Computed values

[BEEF-vdW] Zr4PtAg [P4/mmm], neutral Zr-on-Ag antisite, 24-atom cell: electronic DOS in a window of about ±0.4 eV centered on the Fermi energy = 0.831 states/eV per atom
[r²SCAN] Ag4CdGe2S7 [#9], Ga incorporated on the Ge sublattice (site 1 of 2), 1 in every 4 substituted: calculated widest DOS gap near the Fermi level EF = 1.162 eV, calculated energy of the lowest unoccupied state relative to the highest occupied state = 0.000 eV
[BEEF-vdW] ScCo2Zn [#63]: net spin moment = 0.08 μB per atom
[LDA] TaCu3 [#123], Ag incorporated on the Cu sublattice (13-fold site), 1 in every 24 substituted: electronic DOS in a window of about ±0.4 eV centered on the Fermi energy = 0.608 states/eV per atom